Calculations on Ba2C2I in P-1 with r²SCAN+rVV10 yield a states at Fermi level with spin-orbit coupling of 0.30 per eV per atom.